crystal; system; functional; remark; result
V(C₅H₅)₂ as a crystalline solid; P21/c molecular crystal with 2 formula units in the primitive unit cell; r2SCAN+rVV10//rev-vdW-DF2; the same calculation in rev-vdW-DF2 missed its lab check on differences between like compounds; "sublimation energy at 0 K without ZPE 88.5 kJ mol⁻¹; ΔH_subl at T = 298 K 82.6 kJ mol⁻¹"
solid Rh(C6H10O)(C5H5) (C6H10O has SMILES C=CCOCC=C); hypothetical P21/c molecular crystal with 4 formula units in the primitive cell, packing taken from the Co analog; rev-vdW-DF2; "this method missed its lab check on differences between like compounds; this functional's sublimation energies depend on the pseudopotentials"; "sublimation energy at 0 K without ZPE 102.3 kJ mol⁻¹; subl. enthalpy (298 K, ΔE_static − 2RT approximation) 97.3 kJ mol⁻¹; cohesive energy of the crystal relative to unrelaxed molecules 103.3 kJ mol⁻¹; single-molecule energy change on optimisation in vacuo from the solid-state geometry -1.1 kJ mol⁻¹"
sublimation Ta2(OiPr)8(OMe)2(s) → Ta2(OiPr)8(OMe)2(g); P-1 molecular crystal with 1 formula unit in the primitive unit cell; PBE0-D4//rev-vdW-DF2; the same calculation in rev-vdW-DF2 missed its lab check on differences between like compounds; "sublimation energy at 0 K without ZPE 120.5 kJ mol⁻¹; ΔH_subl at T = 298 K 118.1 kJ mol⁻¹; D4 dispersion correction to the static sublimation energy 146.1 kJ mol⁻¹"
solid Ga(C12H22N3)(Me)2 (C12H22N3 has SMILES CN(C)Cc1ccc(CNC(C)(C)C)[n-]1); molecular crystal, space group P21/c, 4 formula units per primitive cell, hypothetical packing copied from the Al analogue; r2SCAN-D4//rev-vdW-DF2; the same calculation in rev-vdW-DF2 missed its lab check on differences between like compounds; "sublimation energy at 0 K without ZPE 120.8 kJ mol⁻¹; subl. enthalpy (298 K, ΔE_static − 2RT approximation) 115.9 kJ mol⁻¹; D4 dispersion correction to the static sublimation energy 71.0 kJ mol⁻¹"
solid Ta(C19H33N3)(NMe2)3 (C19H33N3 has SMILES C1CCC(N=C([N-]C2CCCCC2)[N-]C2CCCCC2)CC1); P-1 molecular crystal with 2 formula units in the primitive unit cell; PBE0-D4//rev-vdW-DF2; the same calculation in rev-vdW-DF2 missed its lab check on differences between like compounds; "sublimation energy at 0 K without ZPE 131.6 kJ mol⁻¹; subl. enthalpy (298 K, ΔE_static − 2RT approximation) 126.6 kJ mol⁻¹; D4 dispersion correction to the static sublimation energy 164.7 kJ mol⁻¹"
sublimation 1/2 Zn2(C7H16NO)2(Et)2(s) → ZnC9H21NO(g) (C7H16NO has SMILES CN(C)CCC(C)(C)[O-]); P21/c molecular crystal with 2 formula units in the primitive unit cell; r2SCAN+rVV10//rev-vdW-DF2; the same calculation in rev-vdW-DF2 missed its lab check on differences between like compounds; "sublimation energy at 0 K without ZPE 162.3 kJ mol⁻¹; ΔH_subl at T = 298 K 158.4 kJ mol⁻¹"
sublimation 1/2 In2(C7H17N2O)2(Me)4(s) → InC9H23N2O(g) (C7H17N2O has SMILES CN(C)CC([O-])CN(C)C); molecular crystal, space group P-1, 1 formula unit per primitive cell, an ordered model of a disordered crystal; r2SCAN-D4//rev-vdW-DF2; the same calculation in rev-vdW-DF2 missed its lab check on differences between like compounds; "sublimation energy at 0 K without ZPE 156.5 kJ mol⁻¹; ΔH_subl at T = 298 K 151.9 kJ mol⁻¹"
solid Al2(C5H12N2)(Me)4; molecular crystal, space group P2/c, 2 formula units per primitive cell; rev-vdW-DF2; "this method missed its lab check on differences between like compounds; this functional's sublimation energies depend on the pseudopotentials"; "sublimation energy at 0 K without ZPE 108.1 kJ mol⁻¹; ΔH_subl at T = 298 K 103.1 kJ mol⁻¹; cohesive energy of the crystal relative to unrelaxed molecules 110.0 kJ mol⁻¹; single-molecule energy change on optimisation in vacuo from the solid-state geometry -1.9 kJ mol⁻¹"
sublimation Ga2(OtBu)6(s) → Ga2(OtBu)6(g); molecular crystal, space group P-1, 1 formula unit per primitive cell, hypothetical packing copied from the In analogue, an ordered model of a disordered crystal; r2SCAN+rVV10//rev-vdW-DF2; the same calculation in rev-vdW-DF2 missed its lab check on differences between like compounds; "sublimation energy at 0 K without ZPE 145.5 kJ mol⁻¹; ΔH_subl at T = 298 K 142.1 kJ mol⁻¹"
solid Cr(C5H4Me)2; molecular crystal, space group P21/c, 4 formula units per primitive cell; PBE0-D4//rev-vdW-DF2; the same calculation in rev-vdW-DF2 missed its lab check on differences between like compounds; "sublimation energy at 0 K without ZPE 82.6 kJ mol⁻¹; subl. enthalpy (298 K, ΔE_static − 2RT approximation) 77.7 kJ mol⁻¹; D4 dispersion correction to the static sublimation energy 89.2 kJ mol⁻¹"
solid Ga2(tmeda)(Me)6; molecular crystal, space group P21/c, 2 formula units per primitive cell; PBE0-D4//rev-vdW-DF2; the same calculation in rev-vdW-DF2 missed its lab check on differences between like compounds; "sublimation energy at 0 K without ZPE 114.3 kJ mol⁻¹; ΔH_subl at T = 298 K 107.9 kJ mol⁻¹; D4 dispersion correction to the static sublimation energy 109.6 kJ mol⁻¹"
sublimation In2(C8H18As)2(Et)4(s) → In2(C8H18As)2(Et)4(g) (C8H18As has SMILES CC(C)(C)[As-]C(C)(C)C); P2/c molecular crystal with 2 formula units in the primitive unit cell; PBE0-D4//rev-vdW-DF2; the same calculation in rev-vdW-DF2 missed its lab check on differences between like compounds; "sublimation energy at 0 K without ZPE 127.8 kJ mol⁻¹; subl. enthalpy (298 K, ΔE_static − 2RT approximation) 122.8 kJ mol⁻¹; D4 dispersion correction to the static sublimation energy 153.7 kJ mol⁻¹"
sublimation Zn2(C7H12NS2)4(s) → Zn2(C7H12NS2)4(g) (C7H12NS2 has SMILES CC1CCN(C(=S)[S-])CC1); P-1 molecular crystal with 1 formula unit in the primitive unit cell; rev-vdW-DF2; "this method missed its lab check on differences between like compounds; this functional's sublimation energies depend on the pseudopotentials"; "sublimation energy at 0 K without ZPE 279.7 kJ mol⁻¹; subl. enthalpy (298 K, ΔE_static − 2RT approximation) 274.7 kJ mol⁻¹; cohesive energy of the crystal relative to unrelaxed molecules 290.6 kJ mol⁻¹; single-molecule energy change on optimisation in vacuo from the solid-state geometry -10.9 kJ mol⁻¹"
solid Ga(C7H9N)Cl2H (C7H9N has SMILES Cc1cncc(C)c1); P21/c molecular crystal with 4 formula units in the primitive unit cell; r2SCAN+rVV10//rev-vdW-DF2; the same calculation in rev-vdW-DF2 missed its lab check on differences between like compounds; "sublimation energy at 0 K without ZPE 124.5 kJ mol⁻¹; ΔH_subl at T = 298 K 118.1 kJ mol⁻¹"
sublimation Cu4(C3H9O3P)4(O2CCF3)4(s) → Cu4(C3H9O3P)4(O2CCF3)4(g) (C3H9O3P has SMILES COP(OC)OC); molecular crystal, SG P-1, 2 f.u./primitive cell, disordered structure treated as ordered; r2SCAN-D4//rev-vdW-DF2; the same calculation in rev-vdW-DF2 missed its lab check on differences between like compounds; "sublimation energy at 0 K without ZPE 214.5 kJ mol⁻¹; ΔH_subl at T = 298 K 207.8 kJ mol⁻¹; D4 dispersion correction to the static sublimation energy 130.9 kJ mol⁻¹"
solid C4H11ClSi (SMILES C[Si](C)(C)CCl); molecular crystal, space group Pna21, 4 formula units per primitive cell; rev-vdW-DF2; "this method missed its lab check on differences between like compounds; this functional's sublimation energies depend on the pseudopotentials"; "sublimation energy at 0 K without ZPE 60.9 kJ mol⁻¹; ΔH_subl at T = 298 K 56.1 kJ mol⁻¹; cohesive energy of the crystal relative to unrelaxed molecules 62.0 kJ mol⁻¹; single-molecule energy change on optimisation in vacuo from the solid-state geometry -1.1 kJ mol⁻¹"